* NaAuSn2Cl6 in Pa-3, (100) surface: r²SCAN IP 7.82 eV
* IrO6Sr4 in R-3c, (11-20) slab: r²SCAN IP 2.41 eV
* MgP2S6Zn in P-31c, (0001) slab: r²SCAN+rVV10 IP 6.60 eV
* CsGaSCl2 in Immm, (101) surface: r²SCAN IP 5.92 eV